Calculated properties

Compound  System  Functional  Remark  Result
N substituting for Se beside an empty Se site in the other Se sublayer of an unsupported 2H-MoSe2 monolayer  -  r²SCAN+rVV10  not checked against measurements  zero-charge defect formation energy, reservoirs N2 gas and elemental solid Se 3.25 eV
stack of MoS2, MoS2 and WS2 (bottom to top) in AbA BcB CbC stacking  stacking written from the bottom layer up, anion sites capitalized, lattice mismatch fully accommodated by strain  DFT-LDA  not checked against measurements  VBM relative to the vacuum level above -5.453 eV; CBM vs. vacuum (top surface) -4.485 eV
indium phosphide  C substitutional on In, charge state 0, 1 unpaired spin, C displaced from the lattice site  PBEsol (partly with r²SCAN force constants) + T-matrix and Boltzmann transport  the same calculation in r2SCAN missed its lab check; leaves out scattering by the defect's spin or reorientation  critical defect density nc for a 10% loss of lattice thermal conductivity (LTC) at 300 K 2.6e+18 cm^-3; critical defect density nc for a 50% loss of lattice thermal conductivity (LTC) at 300 K 4.2e+19 cm^-3
bare W(110)  reaction MoO2Cl2 → MoO2Cl* + Cl* at a full inhibitor layer of acetylacetone (enol) (bound by Hacac → C5H7O2* + ½ H2; 2.7 per nm²), 1.48 nm² cell  r²SCAN+rVV10  not checked against measurements  ΔE, separated reactants → adsorbed products -2.66 eV
non-polar Pbcn phase of Hf0.5Zr0.5O2 with 6.25% of the cations replaced by Te  σ = 0, single SQS configuration, Hf15Zr15Te2O64  r²SCAN+rVV10  not checked against measurements  E − E_Pca2_1 97.0 meV per formula unit
gaseous WCl5(AsH3)  name: (arsine)pentachlorotungsten  B2GP-PLYP-D3(BJ)//ωB97X-D3(BJ)  not checked against measurements; an electronic state is unsure  anion vertical detachment energy 3.45 eV
Ru in the symmetric tilt Σ3(111)/[1-10] GB of fcc Rh  site of lowest segregation energy, one solute atom per 0.75 nm²  r2SCAN meta-GGA  -  minimum Ru-Rh distance from the solute 2.67 Å; Bader charge of the Ru solute 0.23 e; m_Hirshfeld of the Ru solute 0.00 Bohr magnetons; Voronoi cell volume of the Ru solute 13.5 Å3
otherwise H-covered GaN(0001)  reaction CH3* + H* → CH4(g) (recombinative desorption) at two neighbouring top atoms (Sc-CH3 and Ga-H), H on three top atoms in four, 1.05 nm² cell  transition-state theory on RPBE//r²SCAN+rVV10  r2SCAN+rVV10 missed its lab check on barriers  lg(k/s⁻¹) at 700 °C 6.9; lg(k/s⁻¹) at 900 °C 7.9; lg(k/s⁻¹) at 1100 °C 8.6
the reaction SiH3SiHSiH3* → SiH3SiH* + SiH3* on Co/Si-terminated CoSi2(110)  -  harmonic transition-state theory on RPBE//rev-vdW-DF2  an adsorbate has partly split; the barrier may be far too high, as the path may not begin at the reactant's lowest pose; no saddle, as the path falls straight to the products  base-10 logarithm of the forward reaction rate constant in s⁻¹ at 200 °C 7.5; base-10 logarithm of the forward reaction rate constant in s⁻¹ at 300 °C 8.6; base-10 logarithm of the forward reaction rate constant in s⁻¹ at 400 °C 9.3
t-Hf0.5Zr0.5O2 (112) slab in vacuum (P42/nmc, 8 cation layers)  indices in the a, b, c = 3.6, 3.6, 5.2 Å setting, Hf/Zr alternating plane by plane, after adsorption of 5 H2O per side per 37 Å² cell  r²SCAN on r²SCAN+rVV10 geometries  not checked against measurements; the film left that phase as it relaxed, and what it became depends on the search; some molecules are loosely bound and turn easily; sensitive to the arrangement of H  abs(E_vac(top face) − E_vac(bottom face)) 0.01 eV
amorphous In2O3  O atom (bonded to 4 In; 3.93 Å from the defect) at interstitial H (charge -1; as a hydroxyl; nearest metals In at 2.6 Å, In at 2.7 Å, In at 2.8 Å, In at 2.9 Å and In at 3.0 Å)  r2SCAN meta-GGA  such values missed their lab check; a learned potential made the glass; metals trap two of the electrons, and in HSE06 such forms are almost never as stable as charge +1; includes a lasting rearrangement of the glass  electric quadrupole coupling constant C_Q of the O-17 nucleus 2.75 MHz; electric-field-gradient (EFG) asymmetry η 0.72
gas-phase ion-pair formation e⁻ + Ir(hfac) → Ir⁺ + hfac⁻ + e⁻  hfac: hexafluoroacetylacetonato  ωB97M-V//ωB97X-D3(BJ)  not checked against measurements; includes a large, rough spin-orbit shift; a ground state's spin is unsure  thermochemical threshold at 0 K 8.21 eV